Calculated properties

Crystal & Space group & System & Method & Result \\
\hline
TaNbTiSnS8 & P-1 & - & vdW-DF-cx & density of states within about 0.4 eV of the Fermi energy 0.423 states/eV per atom \\
Y$_6$Pt$_3$AlGa$_2$ & C2, monoclinic & - & r2SCAN & density of states within about 0.4 eV of the Fermi energy 0.728 states/eV per atom; maximum phonon frequency at Γ (simulation cell) 298.3 cm-1; alloy formation enthalpy from the Amm2 parent compounds Y$_2$PtAl and Y$_2$PtGa -1.102 meV/atom \\
HfZrAsP & R3m & - & N12 & density of states within about 0.4 eV of the Fermi energy 0.193 states/eV per atom \\
LaPtIn$_3$ & Fmm2, orthorhombic & - & r2SCAN & density of states within about 0.4 eV of the Fermi energy 0.465 states/eV per atom \\
Pt$_5$S$_3$Se$_5$Te$_2$ & P3m1, trigonal & -3% biaxial strain in the (0001) plane & r2SCAN+D3(BJ) & density of states within about 0.4 eV of the Fermi energy 0.203 states/eV per atom; E(ε) − E(0) 21.37 meV/atom; avg. in-plane stress (+ = tension) -5.278 GPa \\
VZn$_2$Al & C2/m, monoclinic & - & r2SCAN & density of states within about 0.4 eV of the Fermi energy 0.336 states/eV per atom; maximum phonon frequency at Γ (simulation cell) 353.3 cm-1 \\
Ni2PbO4 & Fd-3m & - & MS2 & density of states within about 0.4 eV of the Fermi energy 0.238 states/eV per atom; spin polarisation of the electronic states near the Fermi level 74.34 %; largest on-site spin moment 1.619 μB \\
Ta$_2$Mo$_3$W & Cmmm, orthorhombic & - & r2SCAN & density of states within about 0.4 eV of the Fermi energy 0.503 states/eV per atom; maximum phonon frequency at Γ (simulation cell) 249.9 cm-1; alloy formation enthalpy from the Cmmm parent compounds Ta$_5$W and Mo$_5$W -151.6 meV/atom \\